Simulation summary

1. gaseous SnO(OH)⁺, singlet, rearranged, cation of: hydroxooxotin: ωB97X-D3(BJ) ZPE 0.461 eV
2. gaseous Ge(OH)(acac)⁺, doublet, cation of: (acetylacetonato)(hydroxo)germanium: ωB97X-D3(BJ) ZPE 3.462 eV
3. gaseous VOCl3⁺, doublet, cation of: trichlorooxovanadium: ωB97X-D3(BJ) ZPE 0.212 eV, smallest harmonic wavenumber 79 cm-1, maximum harmonic vibrational wavenumber 1228 cm-1
4. gaseous SiMe2(NHMe)⁺, singlet, cation of: dimethyl(methylamido)silicon: ωB97X-D3(BJ) ZPE 3.543 eV